Simulation summary

1T-NbSe2
functional: rVV10
bulk modulus K: 44 GPa
expt.: NbSe2 (P63/mmc): bulk modulus = 41 GPa

Pb2HgO2Cl2 in #12, -1.2% biaxial strain in the (010) plane
functional: HSE06 hybrid DFT
energy at which optical absorption first reaches 10 per micrometre: 4.069 eV
reflectance at 589 nm: 15.42 %
real part of the complex refractive index at 589 nm: 2.293
k (589 nm): 0.000
real part of the complex refractive index at 193 nm: 2.219
k (193 nm): 1.224

Ga2Al5As7 in #160
functional: r2SCAN meta-GGA
theoretical density: 4.149 g/cm3
average nearest-neighbor distance: 2.456 angstrom
lattice parameter a: 4.013 angstrom
cell parameter along the c axis: 68.77 angstrom
average nearest-neighbor distance at the 4-coordinate As site: 2.457 angstrom

TaSn3S2Se6 in #156, at 4.5 GPa
functional: r2SCAN+D3(BJ)
cell volume per atom: 22 Å3/atom

NbVRh6 in #187
functional: HSE06 hybrid DFT
remark: doubtful: it includes the strain energy of another functional's geometry
E_f: -0.6 eV atom⁻¹

In3AsS3 in #8
functional: HSE06 hybrid DFT
lattice parameter a: 13.81 angstrom
unit-cell edge length b: 4.081 angstrom
cell parameter along the c axis: 7.158 angstrom
theoretical density: 4.310 g/cm3
average nearest-neighbor distance: 2.469 angstrom
β angle of the conventional unit cell: 100.1 deg

RbK4CuAs2 in R-3m
functional: HSE06 hybrid DFT
theoretical density: 2.958 g/cm3
average nearest-neighbor distance: 3.028 angstrom
lattice parameter a: 5.736 angstrom
cell parameter along the c axis: 26.91 angstrom
mean first-shell distance ⟨R⟩ for the As site: 2.331 angstrom

Sc2MnZrO6 in R3, on the lattice of Sc2MnTiO6
functional: r2SCAN meta-GGA
largest local magnetic moment (spin contribution): 4.467 μB

CoPd2IrGe8 in #5
functional: PET-OMat-S (machine-learned potential)
Hill shear modulus: 33.58 GPa
polycrystalline Young's modulus (Hill): 91.85 GPa
ν (Hill average): 0.368
v_L (polycrystal): 4.316 km/s
aggregate shear-wave velocity V_S: 1.974 km/s
Debye temperature derived from elastic moduli: 258.7 K

YPt2B2C in #139, -2% uniaxial strain along [001]
functional: GGA-PBEsol
cell volume per atom: 13 Å3/atom

MoIr8 in #139
functional: GFN1-xTB (tight binding)
cell volume per atom: 16 Å3/atom

ordered Sn0.25Ge0.5Si0.25O2 in #65, +1.6% uniaxial strain along [010], other dimensions held
functional: HSE06@PBE
calculated E_g: 3.6 eV

Pt7Co4 in #2
functional: r2SCAN meta-GGA
spin polarization P close to the Fermi level: -47.83 %
largest local magnetic moment (spin contribution): 2.185 μB

SrBi2O4 in #12, at 2 GPa
functional: r2SCAN+D3(BJ)
cell volume per atom: 17 Å3/atom

hexagonal-diamond Ge, +1.5% shear strain between [0001] and [1-100]
functional: r2SCANh
calculated E_g: 0.5 eV

CoNiGa2 in #123, P4/mmm order with 11% unlike pairs
functional: GGA-PBEsol
D(E) averaged from about 0.4 eV below to about 0.4 eV above E_F: 0.529 states/eV per atom
spin polarization P close to the Fermi level: 3.58 %
largest local magnetic moment (spin contribution): 0.319 μB